## Y3Pt2Al9 (space group Immm)
r2SCAN results
Y 4d partial density of states at the Fermi level per eV per Y atom: 0.65
Pt 5d partial density of states at the Fermi level per eV per Pt atom: 0.18
Al 3p partial density of states at the Fermi level per eV per Al atom: 0.19

## YMnTe3 (space group P2_1/m)
r2SCAN+rVV10 results
Y 4d partial density of states at the Fermi level per eV per Y atom: 0.19
Mn 3d partial density of states at the Fermi level per eV per Mn atom: 0.20
Te 5s partial density of states at the Fermi level per eV per Te atom: 0.015
Te 5p partial density of states at the Fermi level per eV per Te atom: 0.38

## Sc5Mg4Al (space group P4/mmm)
r2SCAN results
Sc 3d partial density of states at the Fermi level per eV per Sc atom: 1.19
Al 3p partial density of states at the Fermi level per eV per Al atom: 0.22

## La8CoIn3 (space group P63mc)
r2SCAN results
La 5d partial density of states at the Fermi level per eV per La atom: 0.31
La 4f partial density of states at the Fermi level per eV per La atom: 0.047
Co 3d partial density of states at the Fermi level per eV per Co atom: 0.24
In 5s partial density of states at the Fermi level per eV per In atom: 0.011
In 5p partial density of states at the Fermi level per eV per In atom: 0.20

## Y2Fe3B6 (space group Cmmm)
r2SCAN results
Y 4d partial density of states at the Fermi level per eV per Y atom: 0.32
Fe 3d partial density of states at the Fermi level per eV per Fe atom: 0.59
B 2p partial density of states at the Fermi level per eV per B atom: 0.12

## ScMgZn10 (space group Pmmm)
r2SCAN results
Sc 3d partial density of states at the Fermi level per eV per Sc atom: 1.15
Zn 3d partial density of states at the Fermi level per eV per Zn atom: 0.007

## LuNpPO (space group Pmc2_1)
r2SCAN results
Lu 5d partial density of states at the Fermi level per eV per Lu atom: 0.27
Lu 4f partial density of states at the Fermi level per eV per Lu atom: 0.002
Np 6d partial density of states at the Fermi level per eV per Np atom: 0.27
Np 5f partial density of states at the Fermi level per eV per Np atom: 0.22
P 3p partial density of states at the Fermi level per eV per P atom: 0.085
O 2p partial density of states at the Fermi level per eV per O atom: 0.038

## RhIrP (space group F-43m)
r2SCAN results
Rh 4d partial density of states at the Fermi level per eV per Rh atom: 0.28
Ir 5d partial density of states at the Fermi level per eV per Ir atom: 0.31
P 3p partial density of states at the Fermi level per eV per P atom: 0.11

## Ni5Cu6 (space group C2/m)
r2SCAN results
Ni 3d partial density of states at the Fermi level per eV per Ni atom: 1.35
Cu 3d partial density of states at the Fermi level per eV per Cu atom: 0.18

## Sr3Pd4Ga2 (space group C2/m)
r2SCAN results
Sr 4d partial density of states at the Fermi level per eV per Sr atom: 0.37
Pd 4d partial density of states at the Fermi level per eV per Pd atom: 0.20
Ga 4s partial density of states at the Fermi level per eV per Ga atom: 0.067
Ga 4p partial density of states at the Fermi level per eV per Ga atom: 0.71

## ordered Sr0.5Ca0.5Au5 (space group Pmmm)
r2SCAN results
Sr 4d partial density of states at the Fermi level per eV per Sr atom: 0.35
Ca 3d partial density of states at the Fermi level per eV per Ca atom: 0.25
Au 5d partial density of states at the Fermi level per eV per Au atom: 0.084

## Fe3Ni2Pd3 (space group Pmmm)
r2SCAN results
Fe 3d partial density of states at the Fermi level per eV per Fe atom: 0.58
Ni 3d partial density of states at the Fermi level per eV per Ni atom: 0.49
Pd 4d partial density of states at the Fermi level per eV per Pd atom: 0.22

## AgAsSeS (space group Pm)
r2SCAN results
Ag 4d partial density of states at the Fermi level per eV per Ag atom: 0.004
As 4s partial density of states at the Fermi level per eV per As atom: 0.002
As 4p partial density of states at the Fermi level per eV per As atom: 0.006
Se 4p partial density of states at the Fermi level per eV per Se atom: 0.007
S 3p partial density of states at the Fermi level per eV per S atom: 0.010

## Tl2PuGeTe4 (space group P2/m)
r2SCAN+rVV10 results
Tl 6s partial density of states at the Fermi level per eV per Tl atom: 0.021
Tl 6p partial density of states at the Fermi level per eV per Tl atom: 0.014
Pu 6d partial density of states at the Fermi level per eV per Pu atom: 0.020
Pu 5f partial density of states at the Fermi level per eV per Pu atom: 0.64
Ge 4s partial density of states at the Fermi level per eV per Ge atom: 0.028
Ge 4p partial density of states at the Fermi level per eV per Ge atom: 0.008

## Y8As3S4 (space group C2/m)
r2SCAN results
Y 4d partial density of states at the Fermi level per eV per Y atom: 0.58
As 4s partial density of states at the Fermi level per eV per As atom: 0.003
As 4p partial density of states at the Fermi level per eV per As atom: 0.086
S 3p partial density of states at the Fermi level per eV per S atom: 0.051

## Mg2PdIn (space group P4/mmm)
r2SCAN results
Pd 4d partial density of states at the Fermi level per eV per Pd atom: 0.094
In 5s partial density of states at the Fermi level per eV per In atom: 0.087
In 5p partial density of states at the Fermi level per eV per In atom: 0.41